Computed values

Calculations on Mo3ReS8 (Cm) with optB86b-vdW (remark: doubtful) yield a DOS within ~0.4 eV of EF of 0.347 states/eV per atom. With PBEsol, we obtain for Ga5N2Sb2As (C2) (remark: doubtful) a DOS within ~0.4 eV of EF of 0.025 states/eV per atom. Calculations on WTe2 (Pmn21) with r2SCAN+SOC yield a DOS within ~0.4 eV of EF of 0.248 states/eV per atom. With PBEsol, we obtain for ordered Nb0.25Ta0.75Se2 (C2/m) a DOS within ~0.4 eV of EF of 0.606 states/eV per atom. With r2SCAN, we obtain for substitutional Sb on the Ta site (SbTa) in a sheet of tantalum(IV) selenide (dopant: Sb, 25%) (remark: doubtful) a DOS within ~0.4 eV of EF of 0.377 states/eV per atom. Calculations on substitutional P on the Te site (PTe) (next to 1 Cu and 3 Ga) in copper gallium ditelluride (R3m) (dopant: P, 7.14%) with r2SCAN yield a DOS within ~0.4 eV of EF of 0.154 states/eV per atom. Calculations on Ti2NbCo4Al5 (Pm) with optB88-vdW yield a DOS within ~0.4 eV of EF of 0.798 states/eV per atom. Calculations on neutral antisite S on the Mo sublattice (SMo) in ordered Nb0.5Ta0.5MoS4 (P-6m2) (36-atom simulation cell) with r2SCAN yield a DOS within ~0.4 eV of EF of 0.393 states/eV per atom. Calculations on substitutional Nb on the Ti site (NbTi) in rock-salt titanium(III) nitride (Fm-3m) (1 out of 16) with PBE yield a DOS within ~0.4 eV of EF of 0.418 states/eV per atom. With PBEsol, we obtain for a neutral Mg vacancy (6-fold site) in MgZn (P63/mmc) (36-atom cell) (remark: doubtful) a DOS within ~0.4 eV of EF of 0.309 states/eV per atom. Calculations on NbWCN (Pmm2) with PBEsol yield a DOS within ~0.4 eV of EF of 0.121 states/eV per atom. With PBE+D3(BJ), we obtain for substitutional Ta on the W site (TaW) in NbWSSe3 (P3m1) (1 out of 4) (remark: doubtful) a DOS within ~0.4 eV of EF of 0.526 states/eV per atom. Calculations on alpha-SnO (P4/nmm) with LDA yield a DOS within ~0.4 eV of EF of 0.042 states/eV per atom. With PBE, we obtain for substitutional In on the Mg site (InMg) in magnesium iron boride (MgFeB4) (P6/mmm) (1 out of 4) a DOS within ~0.4 eV of EF of 0.424 states/eV per atom, a spin polarisation near the Fermi level of -18.38 %, a total magnetization of the cell of 10.2 μB and a largest on-site spin moment of 2.284 μB. With r2SCAN, we obtain for As substituting for Si (site 7 of 7) in Sn3Si7 (R3m) (4.76% As) a DOS within ~0.4 eV of EF of 0.108 states/eV per atom. Calculations on molybdenum vanadium rhenium sulfide (Mo2VReS8) (Pmm2) with rev-vdW-DF2 yield a DOS within ~0.4 eV of EF of 0.428 states/eV per atom.